{"formula": "AuBaS3Sc(010) surface", "sg": "P21/m, No. 11", "case": "9.8 Å thin film", "xc": "DFT (LDA)", "E_vac − E_VBM [eV]": 5.17}
{"formula": "CoFe4Si", "case": "(101) film, ≈11-Å-thick layer with the outermost Fe substituted by Os, indices in the ordered crystal's lattice basis", "xc": "DFT-HSE06", "net magnetic moment μ [μB per atom]": 1.76}
{"formula": "Cu5La4Y(110) surface", "sg": "P4/mmm, No. 123", "case": "5.0 Å thin film", "xc": "BLYP", "average DOS within approximately ±0.2 eV of the Fermi level [states/eV per atom]": 1.507}
{"formula": "BiLa6O6Sb", "sg": "Cm, No. 8", "xc": "MACE-MPA-0+D3(BJ) (machine-learned potential)", "ΔE_f [eV atom⁻¹]": -2.99}